First-principles data

compound	symmetry	system	functional	defect formation energy [eV]
Sc8Te	P-62m	neutral carbon interstitial, Te-rich case, periodic cell with 27 atoms	r2SCAN meta-GGA	-1.63
VHf4TaC6	P1	neutral C vacancy (next to 4 Hf and 2 V), 36-atom cell, from the pure elements	PET-OMAD-S (machine-learned potential)	0.70
Sr5Ag3	Fmmm	neutral strontium interstitial, Sr-rich case, periodic cell with 32 atoms	DFT (PBEsol)	1.57
Mg3Cd3Zn2O8	C2/m	neutral Cd-on-Zn antisite, 32-atom cell, from the pure elements	SevenNet-0 (machine-learned potential)	0.88